Simulation summary

crystal	space group	system	method	remark	result
rhombohedral HfSeH$_2$	R$\bar{3}$m, #166	-	rVV10	-	directionally averaged hole effective mass (harmonic mean) 0.549 m_e; polycrystalline shear modulus in the Voigt-Reuss-Hill approximation 31.11 GPa; aggregate Young's modulus Y (VRH) 78.86 GPa; single-crystal elastic constant C11 181.1 GPa; single-crystal elastic constant C12 55.51 GPa
orthorhombic FeLa$_3$C$_3$	Cmcm, #63	(001)-oriented surface, 8.2 Å film	hybrid DFT (HSE06)	doubtful	E$_{vac}$ − E$_F$ 3.0 eV